{"formula": "ThSn(PO₄)₂", "sg": "P-1", "xc": "r2SCAN", "mass per unit volume [g/cm3]": 5.79, "energy relative to competing phases [meV atom⁻¹]": 5, "cohesive energy of the solid [eV per atom]": 5.97}
{"formula": "Cs₃Sc₂I₉ (cesium scandium iodide)", "sg": "P6₃/mmc", "xc": "r2SCAN+rVV10", "mass per unit volume [g/cm3]": 4.52, "energy relative to competing phases [meV atom⁻¹]": -20, "cohesive energy of the solid [eV per atom]": 3.32}
{"formula": "KZr2TeS3", "sg": "I4/mmm", "xc": "r2SCAN+rVV10", "mass per unit volume [g/cm3]": 4.04, "energy relative to competing phases [meV atom⁻¹]": 80, "cohesive energy of the solid [eV per atom]": 5.11, "DOS(E_F) [per eV per atom]": 0.47}
{"formula": "Rh₂In₂Sb (rhodium indium antimonide)", "sg": "P-3m1", "xc": "r2SCAN", "mass per unit volume [g/cm3]": 9.57, "energy relative to competing phases [meV atom⁻¹]": 59, "cohesive energy of the solid [eV per atom]": 4.07, "DOS(E_F) [per eV per atom]": 0.27}
{"formula": "Ti3Au2C2", "sg": "R-3m", "xc": "r2SCAN+rVV10", "mass per unit volume [g/cm3]": 10.02, "energy relative to competing phases [meV atom⁻¹]": -2, "cohesive energy of the solid [eV per atom]": 6.19, "DOS(E_F) [per eV per atom]": 0.48}
{"formula": "LaAgTe₂ (lanthanum silver telluride)", "sg": "P3m1", "xc": "r2SCAN+rVV10", "mass per unit volume [g/cm3]": 6.16, "energy relative to competing phases [meV atom⁻¹]": 75, "cohesive energy of the solid [eV per atom]": 4.23}
{"formula": "Hg₂CrO₅ (mercury chromium oxide)", "sg": "P-1", "xc": "r2SCAN", "mass per unit volume [g/cm3]": 7.23, "cohesive energy of the solid [eV per atom]": 3.44}
{"formula": "La₂OsSiAs", "sg": "P4/nmm", "xc": "r2SCAN", "mass per unit volume [g/cm3]": 7.40, "energy relative to competing phases [meV atom⁻¹]": 24, "cohesive energy of the solid [eV per atom]": 5.84, "DOS(E_F) [per eV per atom]": 0.70}
{"formula": "CsPaO₃ (cesium protactinium oxide)", "sg": "Pm-3m", "xc": "r2SCAN+rVV10", "mass per unit volume [g/cm3]": 7.94, "energy relative to competing phases [meV atom⁻¹]": -138, "cohesive energy of the solid [eV per atom]": 6.59}
{"formula": "LaHCl", "sg": "R-3m", "xc": "vdW-DF-cx", "mass per unit volume [g/cm3]": 4.38, "energy relative to competing phases [meV atom⁻¹]": -17, "DOS(E_F) [per eV per atom]": 0.19}
{"formula": "BiHgO₂Cl", "sg": "C2/c", "xc": "r2SCAN+rVV10", "mass per unit volume [g/cm3]": 8.24, "energy relative to competing phases [meV atom⁻¹]": 46, "cohesive energy of the solid [eV per atom]": 3.10}
{"formula": "Sc-Rh-Ga compound Sc₂RhGa", "sg": "P4/mmm", "xc": "r2SCAN", "mass per unit volume [g/cm3]": 6.17, "energy relative to competing phases [meV atom⁻¹]": 24, "cohesive energy of the solid [eV per atom]": 4.94, "DOS(E_F) [per eV per atom]": 0.53}
{"formula": "strontium pyroantimonate weberite", "xc": "r2SCAN", "mass per unit volume [g/cm3]": 5.87, "energy relative to competing phases [meV atom⁻¹]": -52, "cohesive energy of the solid [eV per atom]": 4.93}
{"formula": "cesium silver antimony chloride", "sg": "R-3m", "xc": "r2SCAN+rVV10", "mass per unit volume [g/cm3]": 3.91, "energy relative to competing phases [meV atom⁻¹]": 13, "cohesive energy of the solid [eV per atom]": 3.11}
{"formula": "MnClF", "sg": "P4/mmm", "xc": "r2SCAN+rVV10", "mass per unit volume [g/cm3]": 3.42, "cohesive energy of the solid [eV per atom]": 4.10}
{"formula": "GaAl₃O₆ (gallium aluminum oxide)", "sg": "R3", "xc": "r2SCAN", "mass per unit volume [g/cm3]": 4.67, "energy relative to competing phases [meV atom⁻¹]": 10, "cohesive energy of the solid [eV per atom]": 6.05}